First-principles data

- bare NiAl(110) surface, surface Al atom (bonded to 6 Ni and 4 Al, and to Cl of the adsorbate; level with the adsorbate-free surface's top heavy atom; one of 3 alike) beside reacted PCl3 (split into P (on Al and Ni) and 3 × Cl (on Al and Ni)), coverage = 1.08/nm2: r²SCAN+rVV10 (remark: other products may be lower) shortest Al–Ni bond length 2.43 angstrom, longest Al-Ni bond distance 2.58 angstrom, minimum bond distance r_min(Al–Al) 2.81 angstrom, d_max(Al–Al) 2.96 angstrom, Al(surface)-Cl(adsorbate) bond distance 2.46 angstrom